Formula	Space group	Case	Theory	Remark	Result
Mn2Sb2Sn4O13	Imm2	-	PBE+U	-	maximum site-projected spin moment 3.280 Bohr magnetons
monoclinic SnSi3C2Ge2	Pm	-	PET-OMat-S (machine-learned potential)	-	mean atomic volume 16.2 Å3/atom
PdNi3Si4	Pm	-	MS2	-	density of electronic states g(E) within roughly 0.2 eV on either side of the Fermi level 0.297 states/eV per atom
rhombohedral ordered MgS0.5Se0.5	R3m	-	MACE-MPA-0 (machine-learned potential)	-	mean atomic volume 25.2 Å3/atom
trigonal VMoSTe3	P3m1	-	LDA	doubtful	density of electronic states g(E) within roughly 0.2 eV on either side of the Fermi level 0.349 states/eV per atom; spin polarisation of the electronic states near the Fermi level -16.02 %
monoclinic In2Ga8As5Sb5	Cm	+2% (001) biaxial strain, out-of-plane dimension fixed	PBEsol	-	mean nearest-neighbour distance 2.557 Å; minimum first-shell distance around As 2.468 Å; longest As bond length in the first coordination shell 2.660 Å
germanium monosulfide (GeS)	-	ultrathin sheet, +0.75% uniaxial strain along the shortest lattice vector	PBE	-	E(ε) − E(0) 0.095 meV atom⁻¹; uniaxial stress as force per unit width (positive for tension) 0.123 N/m
orthorhombic NaFeSe2	C2221	-	HSEsol	-	calculated energy gap 1.78 eV
monoclinic FeCoGa2	P21	-	PBEsol	-	formation enthalpy -0.18 eV atom⁻¹
monoclinic VSn3S6Se2	P2/m	(001) biaxial strain, ε = -1.6%	LDA	-	density of electronic states g(E) within roughly 0.4 eV on either side of the Fermi level 0.342 states/eV per atom; spin polarisation of the electronic states near the Fermi level 40.60 %; maximum site-projected spin moment 0.825 Bohr magnetons
Zr2VCo3Si3	Amm2	-	PET-OMat-S (machine-learned potential)	-	bulk elastic modulus 170 GPa
Ge2Bi2S5	-	ultrathin sheet	PBEsol	-	average in-plane Young's modulus of the sheet 135.8 N/m